| Crystal | Space group | Case | Theory | Result |
|---|---|---|---|---|
| In2BaP2 | P21/c, #14 | - | r2SCAN+rVV10 | dNN(In–P) 2.58 Å; dNN(Ba–P) 3.19 Å |
| sodium bismuth tungstate (NaBiW2O8) | I-4, #82 | - | DFT-r2SCAN | average volume per atom 13.2 Å³ per atom |
| Ni2Sr3O5 | Immm, #71 | - | r2SCAN+U | density of states effective mass for electrons 2.1 m_0; effective conduction band density of states (300 K) 7.6e+19 cm^-3; splitting between the lowest and second-lowest conduction bands 0.39 eV; effective mass of a hole (m*h) 2.6 m_0; valence-band density-of-states effective mass 5.3 m_0; valence-band effective DOS at 300 K 3.1e+20 cm^-3 |
| MnCs3Cl5 | I4/mcm, #140 | - | r2SCAN+U+rVV10 | total magnetic moment per atom 0.00 μB/atom |
| CaInUCl6 | P-31c | - | r2SCAN+U | spacing between the uppermost valence band and the next one of like spin 0.00 eV; energy separation between the spin-up and spin-down valence-band maxima 1.67 eV |
| HfTi2Pt9 | P4/mmm | - | DFT-r2SCAN | interband contribution to ε2 at 3 eV 34; interband contribution to ε2 at 5 eV 8.3 |
| La3SiTe2 | Immm | - | r2SCAN+rVV10 | Te 5s orbital occupancy per atom 1.6; occupied Te 5s band center relative to the Fermi level -11.91 eV; Te 5p orbital occupancy per atom 4.4; occupied Te 5p band center relative to the Fermi level -3.65 eV |
| Am2CeN3 | Immm, #71 | - | DFT-r2SCAN | D(EF) 0.89 per eV per atom |
| SnZnSr2N | P21/m, #11 | - | r2SCAN+rVV10 | absorption cross section per particle volume (C_abs/V) for a small sphere immersed in water, 400 to 700 nm 18 μm²/μm³; absorption cross section per particle volume (C_abs/V) for a small sphere immersed in water, 700 to 1350 nm 4.7 μm²/μm³ |
| SnHfO4 | I41md, #109 | - | DFT-r2SCAN | density of states effective mass for electrons 0.35 m_0; effective conduction band density of states (300 K) 5.2e+18 cm^-3; splitting between the lowest and second-lowest conduction bands 0.74 eV; effective mass of a hole (m*h) 1.9 m_0; valence-band density-of-states effective mass 1.8 m_0; valence-band effective DOS at 300 K 6.1e+19 cm^-3 |
| Ta2PbLi2O7 | I4/mmm, #139 | - | DFT-r2SCAN | effective mass of holes in the a–b plane 0.74 m_0 |
| Bi3InPd4Ba2 | P-4m2, #115 | - | r2SCAN+rVV10 | Ba-5d N(EF) per eV per Ba atom 0.57; Pd-4d N(EF) per eV per Pd atom 0.34; In-5s N(EF) per eV per In atom 0.11; In-5p N(EF) per eV per In atom 0.67; Bi-6s N(EF) per eV per Bi atom 0.046; Bi-6p N(EF) per eV per Bi atom 0.62 |
| SnNi2Sr | R-3m, #166 | - | DFT-r2SCAN | R(450 nm) 49 %; R(550 nm) 45 %; R(633 nm) 41 %; R(650 nm) 42 % |
| Bi2ZrBa | R-3m, #166 | - | r2SCAN+rVV10 | shear modulus μ 26.4 GPa; tensile modulus 67.3 GPa; Poisson ratio (ν) 0.27; density ρ 7.91 g/cm³; bulk modulus (K) 49.5 GPa; universal anisotropy index A^U 2.6 |
| Nb3Bi | Pm-3n | - | DFT-r2SCAN | perceptual lightness L* 81; CIELAB a* -2; CIE 1976 b* coordinate 3; C* value in CIELAB color space 4 |
| NpLaSr2P4 | P2/m, #10 | 237Np Mössbauer spectrum | r2SCAN+rVV10 | Np isomer shift relative to NpAl2 -9 mm/s |
| AlGa4Au3La2 | P-4m2, #115 | - | DFT-r2SCAN | La 5d orbital occupancy per atom 2.1; occupied La 5d band center relative to the Fermi level -2.44 eV; La 4f orbital occupancy per atom 0.2; occupied La 4f band center relative to the Fermi level -1.83 eV; Au 5d orbital occupancy per atom 9.5; occupied Au 5d band center relative to the Fermi level -5.29 eV |
| Ni2CaAsN | Cmcm, #63 | - | DFT-r2SCAN | total magnetic moment per atom 0.00 μB/atom |
| GaCo2Mg2 | Immm, #71 | - | DFT-r2SCAN | Co quadrupolar coupling constant CQ (absolute value) 30.9 MHz; highest pure quadrupole resonance frequency of cobalt 6.43 MHz; principal EFG component Vzz at the Ga site 15.0 ×10²¹ V/m²; EFG asymmetry (Ga) 0.68; Ga quadrupolar coupling constant CQ (absolute value) 62.2 MHz; highest pure quadrupole resonance frequency of gallium 33.4 MHz |
| MoRu3 | P63/mmc | - | DFT-r2SCAN | bare conduction-electron plasma energy Ep 6.08 eV; minimum unscreened plasma energy over polarizations 5.28 eV; lowest plasmon frequency 10.97 eV; solar-weighted absorptance of an optically thick sample 31 %; T_lum (film thickness 10 nm) 9 %; width of the hyperbolic region 0.00 eV |
| SrHf4S8 | R-3m | - | DFT-r2SCAN | dNN(Hf–S) 2.54 Å; dNN(Sr–S) 2.96 Å |
| La2SiO4CN2 | P21/c, #14 | - | DFT-r2SCAN | compression modulus 95 GPa |
| SnAu6Pd5 | Immm, #71 | - | DFT-r2SCAN | ΔHf -0.17 eV/atom |
| Al2Ca3Ge2 | Immm, #71 | - | DFT-r2SCAN | Al 3p orbital occupancy per atom 2.6; occupied Al 3p band center relative to the Fermi level -2.86 eV; Ge 4s orbital occupancy per atom 1.5; occupied Ge 4s band center relative to the Fermi level -8.61 eV; Ge 4p orbital occupancy per atom 3.8; occupied Ge 4p band center relative to the Fermi level -2.28 eV |
| InRh2Si2 | I4/mmm, #139 | - | DFT-r2SCAN | principal EFG component Vzz at the Rh site -5.93 ×10²¹ V/m²; EFG asymmetry (Rh) 0.00; principal EFG component Vzz at the In site 6.84 ×10²¹ V/m²; EFG asymmetry (In) 0.00; In quadrupolar coupling constant CQ (absolute value) 128 MHz; highest pure quadrupole resonance frequency of indium 21.3 MHz |
| CuHf2Si4 | Cmcm, #63 | - | DFT-r2SCAN | Hf-5d N(EF) per eV per Hf atom 0.43; Cu-3d N(EF) per eV per Cu atom 0.094; Si-3p N(EF) per eV per Si atom 0.16 |
| C3S8 | P-1, #2 | - | r2SCAN+SOC | valence-band spin splitting 0.00 meV; coefficient α of the SOC-induced valence-band spin splitting 0.00 eV Å; spin-splitting energy ΔE (CB) 0.00 meV; conduction-band spin-splitting constant α 0.00 eV Å |
| HfScS3 | P-6c2, #188 | - | DFT-r2SCAN | mean net atomic charge of Sc from Bader analysis 1.75 e; mean net atomic charge of Hf from Bader analysis 2.04 e; mean net atomic charge of S from Bader analysis -1.26 e |
| C18H11IN2O | P-1, #2 | - | r2SCAN+rVV10 | average volume per atom 10.4 Å³ per atom |
| ZnScY2 | Imm2, #44 | - | DFT-r2SCAN | worst-axis ρ0λ 38.0 ×10⁻¹⁶ Ω m² |
| ZnCu3Ni3 | P63/m, #176 | - | DFT-r2SCAN | average volume per atom 11.2 Å³ per atom |
| AgRhZr4 | P4/mmm, #123 | - | DFT-r2SCAN | second-order elastic constant C11 181 GPa; second-order elastic constant C12 96.6 GPa; second-order elastic constant C13 97.8 GPa; second-order elastic constant C33 156 GPa; second-order elastic constant C44 62.5 GPa; second-order elastic constant C66 42.4 GPa |